Computed values

Task: estimate the revTPSS result for a 2D form of C (carbon) (biaxial in-plane strain ε = +2%).
Answer: workfunction 4.32 eV

Task: estimate the PBEsol result for BaYAs (I4/mmm, No. 139) ((110) in-plane biaxial strain of -2%).
Answer: average DOS within approximately ±0.2 eV of the Fermi level 1.015 states/eV per atom

Q: What does PBEsol give for GeSi₂O₆ (C222, No. 21) (pressure: 8 GPa)?
A: The computed direct gap E_g,dir is 4.850 eV.

Q: What does LAK give for BaCdC₂O₆ (R3̄m, No. 166)?
A: The mean atomic volume is 14.0 Å3/atom.

Q: What does r2SCAN give for CsKCl₂ (R3̄m, No. 166)?
A: The computed direct gap E_g,dir is 5.539 eV.

Task: estimate the PBEsol result for CrFeB₈ (P2/m, No. 10).
Answer: cell parameter a 4.575 Å, b-axis lattice constant 2.923 Å, c-axis lattice parameter 5.345 Å, calculated density 4.514 g cm⁻³, mean nearest-neighbor separation 1.772 Å and lattice angle β of the conventional cell 90.30 °

Task: estimate the LDA result for SnGe5Se2Te4 (Cm) (+1% uniaxial strain along [001]).
Answer: hole effective mass m_h* harmonically averaged over directions 0.138 m_e, total energy per atom referenced to zero strain 0.872 meV per atom and σ (uniaxial, tension positive) 1.083 GPa

Task: estimate the r2SCAN result for Ag₂CrSnO₅ (P1, No. 1).
Answer: net magnetization 0.22 μ_B/atom

Q: What does rVV10 give for ZnSiN₂ (zinc silicon nitride) (P3m1, No. 156)?
A: The hole effective mass m_h* harmonically averaged over directions is 0.592 m_e.

Experimentally, unstrained InP (cubic (-43m), F-43m) has a band gap of 1.35 eV.
Q: What does HSE06@PBE give for ZB indium phosphide (-0.75% axial strain in the [110] direction)?
A: The computed band-gap energy is 1.23 eV.

Task: estimate the SCAN result for Tl₃GeF₇ (P4/mbm, No. 127) ((001) in-plane biaxial strain of +1.6%).
Answer: computed direct gap E_g,dir 3.884 eV

Q: What does PBE+D3(BJ) give for WMoSe2Te2 (P21/m)?
A: The formation energy from the elements is -0.37 eV/atom.